Calculated properties

β-Ga$_{2}$O$_{3}$ in C2/m, Zn$_{Ga}$ center, Ga_tet site, -1 charge state by HSE06 hybrid DFT → Zn self-force constant along the softest principal axis 10.9 eV/Å², on-site force constant of Zn along the intermediate principal axis 14.2 eV/Å², on-site IFC of Zn (stiffest axis) 16.0 eV/Å²
rutile SnO$_{2}$ in P4$_{2}$/mnm, Zn$_{Sn}$ center, charge state -2 by HSE06 hybrid DFT → Zn self-force constant along the softest principal axis 5.6 eV/Å², on-site force constant of Zn along the intermediate principal axis 7.7 eV/Å², on-site IFC of Zn (stiffest axis) 11.9 eV/Å²